First-principles data

1. Mo(110) with one threefold-site O atom per two top-layer Mo atoms (2×1 periodicity), surface Mo atom (bonded to H, 2 O and 10 Mo, and to As of the adsorbate; 1.0 Å below the adsorbate-free surface's top heavy atom) beside reacted AsH3 (split into AsH (on Mo) and 2 × H (on Mo)), θ = 0.89 nm⁻²: r²SCAN on r²SCAN+rVV10 geometries (remark: other products may be lower) ground-state q_Bader(Mo) 0.71 e, Bader atomic charge q(Mo) in the core-hole final state, hole charge counted 0.24 e